Ga2O3 (Cmcm), on the lattice of Al2O3 by G0W0+BSE → refractive index n at 589 nm with electron-hole interaction 1.979; vs observed: unstrained Ga2O3 (C2/m): refractive index 1.92 (at 589 nm)
tetragonal SrLi2Se2 (I4_1/amd) by G0W0+BSE → refractive index n at 589 nm with electron-hole interaction 2.297
In2Hf2O7 (C2/m) by G0W0+BSE → refractive index n at 589 nm with electron-hole interaction 1.930
NaHSe (P21/m), +2.25% shear strain between [001] and [010] by HSE06+BSE → refractive index n at 589 nm with electron-hole interaction 2.292
hexagonal TlYbSe2 (P6_3/mmc) by HSE06+BSE → refractive index n at 589 nm with electron-hole interaction 3.288
wurtzite magnesium telluride by HSE06+BSE → refractive index n at 589 nm with electron-hole interaction 2.734
trigonal H2Zn2O3 (P-3m1) by HSE06+BSE → refractive index n at 589 nm with electron-hole interaction 1.974
ilmenite-type magnesium metagermanate, -1.5% uniaxial strain along [1-100] by HSE06+BSE → refractive index n at 589 nm with electron-hole interaction 1.894; vs observed: unstrained MgGeO3 (phase not stated): refractive index 1.759 (at 589 nm, greatest principal value)
Zn2PN3 (Cmc21), +1% biaxial strain in the (001) plane by HSE06+BSE → refractive index n at 589 nm with electron-hole interaction 2.272
BaSiO3 (P212121) by HSE06+BSE → refractive index n at 589 nm with electron-hole interaction 1.780; vs observed: refractive index 1.67
BaAl2O4 (P6322), +2.4% biaxial strain in the (0001) plane, other dimensions held by HSE06+BSE → refractive index n at 589 nm with electron-hole interaction 1.784; vs observed: unstrained BaAl2O4 (P63): refractive index 1.683 (at 589 nm)
orthorhombic calcium orthostannate (Pbam), -1.5% biaxial strain in the (001) plane by HSE06+BSE → refractive index n at 589 nm with electron-hole interaction 2.034
SrSnHf2O6 (R3) by G0W0+BSE → refractive index n at 589 nm with electron-hole interaction 2.100
Xe (Fm-3m), at 4.5 GPa by HSE06+BSE → refractive index n at 589 nm with electron-hole interaction 1.916; vs observed: Xe (solid, Fm-3m) at ambient pressure: refractive index 1.49 (40 K)
magnesium metasilicate ilmenite, -3% uniaxial strain along [1-100] by HSE06+BSE → refractive index n at 589 nm with electron-hole interaction 1.785; vs observed: unstrained MgSiO3 (enstatite (orthorhombic)): refractive index 1.65 (at 589 nm, single value)
tetragonal LiZn2ScO4 (I-42m) by G0W0+BSE → refractive index n at 589 nm with electron-hole interaction 1.953
hexagonal RbAlPH (P6_3mc) by HSE06+BSE → refractive index n at 589 nm with electron-hole interaction 2.626
trigonal ScBN2 (P3m1) by G0W0+BSE → refractive index n at 589 nm with electron-hole interaction 2.957
rhombohedral Ge3Si3N8 (R3), +1.5% biaxial strain in the (0001) plane by G0W0+BSE → refractive index n at 589 nm with electron-hole interaction 2.270
trigonal Sn3Cl4Br2 (P-3m1) by HSE06+BSE → refractive index n at 589 nm with electron-hole interaction 2.519
Ca2Ge3O8 (C2/m) by HSE06+BSE → refractive index n at 589 nm with electron-hole interaction 1.874
trigonal Ge3Cl2Br4 (P-3m1) by HSE06+BSE → refractive index n at 589 nm with electron-hole interaction 2.680
HfO2 (P42/nmc), +3% shear strain between [001] and [110] by HSE06+BSE → refractive index n at 589 nm with electron-hole interaction 2.248; vs observed: unstrained HfO2 (phase not stated): refractive index 1.95 (infrared)
tetragonal mercurous iodide (I4/mmm) by G0W0+BSE → refractive index n at 589 nm with electron-hole interaction 3.153
NiPbH6 (R-3m), -2.4% biaxial strain in the (10-10) plane by HSE06+BSE → refractive index n at 589 nm with electron-hole interaction 3.401
2H-CuAlO2 (P63/mmc), +2.4% uniaxial strain along [11-20] by G0W0+BSE → refractive index n at 589 nm with electron-hole interaction 2.626
NaMg2AlSeS3 (Cm), -1% biaxial strain in the (010) plane by HSE06+BSE → refractive index n at 589 nm with electron-hole interaction 2.303
BiAsO4 (I41/a) by HSE06+BSE → refractive index n at 589 nm with electron-hole interaction 2.336; vs observed: refractive index 2.2 (tetrarooseveltite, scheelite type, at 589 nm, mean index)
Y2Si2O7 (P21/m), +6.75% shear strain between [001] and [010] by HSE06+BSE → refractive index n at 589 nm with electron-hole interaction 1.831; vs observed: unstrained Y2Si2O7 (phase not stated): refractive index 1.738 (at 589 nm, middle principal value)
orthorhombic beryllium silicon nitride (Pna2_1), -1.5% biaxial strain in the (001) plane by HSE06+BSE → refractive index n at 589 nm with electron-hole interaction 2.143
trigonal La2Al3LuO9 (P3m1) by HSE06+BSE → refractive index n at 589 nm with electron-hole interaction 2.147
cubic silicon nitride, +1.6% uniaxial strain along [110] by HSE06+BSE → refractive index n at 589 nm with electron-hole interaction 2.272; vs observed: unstrained Si3N4 (amorphous): refractive index 2.05